DFT results

Compound, Symmetry, Functional, Remark, Excess enthalpy over a mechanical mixture of P6/mmm SrZn5 and P6/mmm SrPd5 [meV per atom]
SrZnPd4, "Cmmm, #65", r2SCAN+SOC, doubtful: the cell and its end members may not have kept one structure, -215.3